First-principles data

With PBEsol ΔSCF on r2SCAN+rVV10 geometries, we obtain for a surface Hf atom (bonded to 6 O, and to F of the adsorbate; 1.1 Å below the adsorbate-free surface's top heavy atom) beside intact adsorbed hexafluoroacetylacetone (enol) on pristine monoclinic HfO2(-111) (coverage 0.76 per nm²) (remark: its lab check passed, but had no case like this; at best metastable, as a reacted form is lower; less sure for a transition metal in a compound) a ΔE_B(Hf 4f7/2) relative to the substrate line of 0.14 eV.